DFT results

crystal, symmetry, theory, result
rhombohedral MgSb2Te4, R-3m, HSE06 hybrid DFT, calculated direct gap E_g^dir 0.77 eV; calculated SOC-corrected band gap 0.46 eV
orthorhombic Y2BaTe4, Pnma, HSE06 hybrid DFT, calculated direct gap E_g^dir 1.44 eV; calculated SOC-corrected band gap 1.21 eV; ρ_calc 5.49 g/cm^3; energy above the convex hull of competing phases -31 meV/atom
rhombohedral W2Ba3O9, R-3c, r2SCANh, calculated direct gap E_g^dir 4.89 eV; ρ_calc 7.39 g/cm^3; energy above the convex hull of competing phases -1 meV/atom
breyite (monocalcium silicate), -, HSE06 hybrid DFT, calculated direct gap E_g^dir 6.65 eV